We ran r2SCAN+D3(BJ)-ATM on CaCd2GeSi (No. 107) (on the lattice of CaAg2GeSi) and found that its mean density of states in a window of roughly ±0.2 eV centred on EF is 0.359 states/eV per atom.

We ran PBEsol on white tin (Sn) (+1.5% uniaxial strain along [110]) and found that its mean density of states in a window of roughly ±0.2 eV centred on EF is 0.473 states/eV per atom, its avg. Fermi velocity vF is 12.86 10⁵ m/s, its ħω_p (directional average) is 9.123 eV, its product of resistivity and electron mean free path, averaged over directions is 8.293 10⁻¹⁶ Ω m², its E_strained − E_unstrained is 0.876 meV/atom and its uniaxial stress σ (positive in tension) is 0.686 GPa.

When Mg3Sc3Au2 (P-62m) is calculated with MS-PBEl, the mean density of states in a window of roughly ±0.2 eV centred on EF is 0.784 states/eV per atom.

When Ni2Co3Pd (No. 187) (-1.5% biaxial strain in the (11-20) plane) is calculated with PBEsol, the mean density of states in a window of roughly ±0.2 eV centred on EF is 1.029 states/eV per atom, the DOS spin polarization near EF is -69.11 %, the maximum spin magnetic moment on a single atom is 1.796 μB, the E_strained − E_unstrained is 6.536 meV/atom and the mean in-plane stress σ∥ (positive = tensile) is -6.103 GPa.

We ran r2SCAN+D3(BJ)+SOC on TiPt2S2Se4 (No. 156) (at 4 GPa) and found that its mean density of states in a window of roughly ±0.2 eV centred on EF is 0.226 states/eV per atom.

We ran HSE06 on EuMn2P2 (No. 164) and found that its mean density of states in a window of roughly ±0.2 eV centred on EF is 0.072 states/eV per atom, its DOS spin polarization near EF is -22.96 % and its maximum spin magnetic moment on a single atom is 7.037 μB.

We ran r2SCAN+D3(BJ)-ATM on Ta3MoSnP3 (No. 38) (on the lattice of Ta3MoAsP3) and found that its mean density of states in a window of roughly ±0.2 eV centred on EF is 0.360 states/eV per atom.

When CoNiGeSi3 (No. 160) (+0.8% uniaxial strain along [0001]) is calculated with HSE06, the mean density of states in a window of roughly ±0.2 eV centred on EF is 0.156 states/eV per atom, the E_strained − E_unstrained is 0.442 meV/atom and the uniaxial stress σ (positive in tension) is 1.513 GPa.